Computed values

compound, case, theory, remark, (-2/0) thermodynamic transition level below the conduction band edge [eV], (-2/0) thermodynamic transition level above the valence band edge [eV]
O interstitial in amorphous InGaZnO₄ (cooling rate 3 K/ps), "peroxide site, bond lengths at q = 0: O(1)–Ga 1.92 Å, O(1)–In 2.22 Å, O(2)–Ga 1.94 Å, O(2)–In 2.14 Å", DD-PBE0, "a learned potential made the glass; not checked against measurements, and a related check on crystals missed; one site in one model", 1.03, 2.48